Crystal  Symmetry  Functional  Electron effective mass [m_e]
Sr3NiPtO6  R-3c  r2SCAN+U  8.50
orthorhombic Cs5BiO  Immm  r2SCAN+rVV10  0.22
monoclinic K2Cu3As4O12  C2/m  DFT-r2SCAN  7.00
PdSO4  C2/c  DFT-r2SCAN  3.90
MgZn3O4  Pmn21  DFT-r2SCAN  0.27
monoclinic ZrSe2Br2  C2/m  r2SCAN+rVV10  0.87
orthorhombic Hf3O3N2  Cmcm  DFT-r2SCAN  1.20
tetragonal Gd2Hf2O5S2  I4/mmm  DFT-r2SCAN  1.10
orthorhombic barium hexafluorohafnate  Cmme  DFT-r2SCAN  7.70
rhombohedral CaSnSe2  R-3m  r2SCAN+rVV10  0.26
Na2LiUS4  P2/m  DFT-r2SCAN  15.00
monoclinic C4H7N5O2  P2_1/c  r2SCAN+rVV10  3.30